| compound | space group | case | method | remark | result |
|---|---|---|---|---|---|
| Nb₂Mo₃ | C2/m, monoclinic | +2% uniaxial strain along [100] | MACE-MPA-0 (machine-learned potential) | - | energy relative to the unstrained cell 2.957 meV/atom; uniaxial stress, positive in tension 2.773 GPa |
| Cd₃TeS₂ | Cmc2₁, orthorhombic | +3.6% uniaxial strain along [100], other dimensions held | PET-OMAD-S (machine-learned potential) | - | energy relative to the unstrained cell 7.946 meV/atom; uniaxial stress, positive in tension 2.515 GPa |
| Ta₂NbN₃ | P3, trigonal | -1.6% uniaxial strain along [11-20] | DFT (r2SCAN) | - | energy relative to the unstrained cell 4.313 meV/atom; uniaxial stress, positive in tension -7.172 GPa |
| beta-copper pyrophosphate | C2/m, monoclinic | +0.5% biaxial strain in the (100) plane | CHGNet 0.3.0 (machine-learned potential) | not the ground state | energy relative to the unstrained cell 0.010 meV/atom; mean in-plane stress, positive in tension 0.125 GPa |
| Cd2Bi2Te5 | P-3m1 | -0.75% uniaxial strain along [1-100] | rev-vdW-DF2 | - | energy relative to the unstrained cell 0.240 meV/atom; uniaxial stress, positive in tension -0.255 GPa |
| Rb₂Au₂I₅Cl | Cm, monoclinic | -3% biaxial strain in the (100) plane | PET-OMat-S (machine-learned potential) | - | energy relative to the unstrained cell 6.109 meV/atom; mean in-plane stress, positive in tension -0.837 GPa |
| ordered Si₀.₅Ge₀.₅ | Cm, monoclinic | +1.6% biaxial strain in the (010) plane | GFN1-xTB (tight binding) | - | energy relative to the unstrained cell 5.447 meV/atom; mean in-plane stress, positive in tension 2.313 GPa |
| ZrTi3O8 | P-4m2 | +1.5% uniaxial strain along [110], other dimensions held | rigid-ion Morse (force field) | - | energy relative to the unstrained cell 2.680 meV/atom; uniaxial stress, positive in tension 4.603 GPa |
| Zr4CdAlC2 | P-6m2 | -1.5% biaxial strain in the (0001) plane | PET-OMAD-S (machine-learned potential) | - | energy relative to the unstrained cell 5.931 meV/atom; mean in-plane stress, positive in tension -3.661 GPa |
| Cs2MnS2 | Ibam | +1.5% uniaxial strain along [001], other dimensions held | PET-OMat-S+D3(BJ) (machine-learned potential) | - | energy relative to the unstrained cell 1.044 meV/atom; uniaxial stress, positive in tension 0.673 GPa |
| BaCaMn₂Bi₄ | P4mm, tetragonal | +2% biaxial strain in the (100) plane | SevenNet-l3i5 (machine-learned potential) | not the ground state | energy relative to the unstrained cell 3.459 meV/atom; mean in-plane stress, positive in tension 0.873 GPa |
| CdHg₂SeTe₂ | P3m1, trigonal | +5.4% shear strain between [1-100] and [11-20] | PET-OMAD-S+D3(BJ) (machine-learned potential) | - | energy relative to the unstrained cell 3.956 meV/atom; shear stress 0.779 GPa |
| CaZnO2 | P3m1 | -3% biaxial strain in the (11-20) plane | DFT (LDA) | - | energy relative to the unstrained cell 7.867 meV/atom; mean in-plane stress, positive in tension -2.519 GPa |
| Sr2HfTiO6 | Amm2 | -1% uniaxial strain along [010] | DFT-PBE | - | energy relative to the unstrained cell 0.999 meV/atom; uniaxial stress, positive in tension -2.208 GPa |
| PtCu₅Sn₆ | C2/m, monoclinic | +3% biaxial strain in the (001) plane, other dimensions held | MACE-MPA-0 (machine-learned potential) | - | energy relative to the unstrained cell 16.46 meV/atom; mean in-plane stress, positive in tension 4.075 GPa |
| PdNi | R-3m | +0.75% biaxial strain in the (0001) plane | SevenNet-0 (machine-learned potential) | - | energy relative to the unstrained cell 1.209 meV/atom; mean in-plane stress, positive in tension 1.882 GPa |
| InGaAsP | Cm | -1% biaxial strain in the (010) plane | WC | - | energy relative to the unstrained cell 2.033 meV/atom; mean in-plane stress, positive in tension -1.352 GPa |
| Mg₄PdZn | C2/m, monoclinic | +1% uniaxial strain along [010] | SevenNet-l3i5 (machine-learned potential) | doubtful: it relaxed to a cell whose proportions differ from the given one's by over 8% | energy relative to the unstrained cell 0.123 meV/atom; uniaxial stress, positive in tension 0.208 GPa |
| ordered In₀.₅Ga₀.₅Sb | P3m1, trigonal | +2% biaxial strain in the (0001) plane, other dimensions held | WC | - | energy relative to the unstrained cell 8.359 meV/atom; mean in-plane stress, positive in tension 2.002 GPa |
| Hf3SnO8 | Amm2 | +2.4% biaxial strain in the (001) plane | DFT (LDA) | - | energy relative to the unstrained cell 21.59 meV/atom; mean in-plane stress, positive in tension 13.38 GPa |
| Li2TaNbO6 | I4mm | +0.75% biaxial strain in the (001) plane | MS2 | - | energy relative to the unstrained cell 1.115 meV/atom; mean in-plane stress, positive in tension 2.154 GPa |
| Ga₃V₃N₈ | P-6, hexagonal | +1.5% uniaxial strain along [0001] | MACE-MPA-0 (machine-learned potential) | - | energy relative to the unstrained cell 1.627 meV/atom; uniaxial stress, positive in tension 2.614 GPa |
| MgGeO₃ (magnesium metagermanate) | R32, rhombohedral | -1.6% biaxial strain in the (11-20) plane | DFT-PBE | - | energy relative to the unstrained cell 5.907 meV/atom; mean in-plane stress, positive in tension -5.741 GPa |
| InGa3N4 | Cm | +1% biaxial strain in the (100) plane | CHGNet 0.3.0 (machine-learned potential) | - | energy relative to the unstrained cell 1.845 meV/atom; mean in-plane stress, positive in tension 2.310 GPa |
| InN (indium nitride) | - | -0.75% biaxial strain in the (10-10) plane | DFT-PBE | - | energy relative to the unstrained cell 1.345 meV/atom; mean in-plane stress, positive in tension -1.579 GPa |
| In₂Al₂PBi₃ | Pmm2, orthorhombic | +1.2% biaxial strain in the (010) plane | DFT-PBEsol | - | energy relative to the unstrained cell 2.315 meV/atom; mean in-plane stress, positive in tension 0.927 GPa |
| CrMoN₂ | Pmm2, orthorhombic | -1.5% biaxial strain in the (001) plane, other dimensions held | SevenNet-0 (machine-learned potential) | - | energy relative to the unstrained cell 11.27 meV/atom; mean in-plane stress, positive in tension -13.20 GPa |
| laffittite (AgHgAsS₃) | - | -1.5% biaxial strain in the (001) plane | PET-MAD-S 1.6 (machine-learned potential) | - | energy relative to the unstrained cell 1.999 meV/atom; mean in-plane stress, positive in tension -0.970 GPa |
| CsGeI2Br | Pmmm | -1.6% biaxial strain in the (001) plane | SevenNet-0 (machine-learned potential) | - | energy relative to the unstrained cell 2.221 meV/atom; mean in-plane stress, positive in tension -0.564 GPa |
| Ga2TeSe | P-3m1 | +0.75% uniaxial strain along [1-100] | MACE-MPA-0+D3(BJ) (machine-learned potential) | - | energy relative to the unstrained cell 0.297 meV/atom; uniaxial stress, positive in tension 0.466 GPa |
| SiO2 | P6222 | +2% biaxial strain in the (10-10) plane, other dimensions held | DFT (r2SCAN) | - | energy relative to the unstrained cell 10.46 meV/atom; mean in-plane stress, positive in tension 6.384 GPa |
| K₂BiSbO₆ | R3, rhombohedral | -1.5% biaxial strain in the (10-10) plane | MACE-MPA-0 (machine-learned potential) | - | energy relative to the unstrained cell 2.481 meV/atom; mean in-plane stress, positive in tension -1.597 GPa |